{"formula": "bare In0.5Ga0.5As(110)", "case": "Si atom (bonded to 2 N and 2 C) of intact adsorbed SiMe2(NMe2)2, coverage 0.69 per nm²", "xc": "r2SCAN+rVV10", "remark": "the alloy is an ordered stand-in", "length of the shortest silicon–nitrogen bond [Å]": 1.71, "d_max(Si–N) [Å]": 1.82, "length of the shortest silicon–carbon bond [Å]": 1.86, "d_max(Si–C) [Å]": 1.87, "height h above the top non-H atom of the adsorbate-free slab [Å]": 3.2}
{"formula": "clean β-Si3N4(10-10) slab", "case": "surface Si atom (bonded to 3 N and H; 0.3 Å above the adsorbate-free surface's top heavy atom) beside intact adsorbed ZnEt2, coverage 0.76 per nm²", "xc": "r2SCAN+rVV10", "remark": "at best metastable, as a reacted form is lower", "length of the shortest silicon–nitrogen bond [Å]": 1.67, "d_max(Si–N) [Å]": 1.69, "d_Si-H [Å]": 1.68}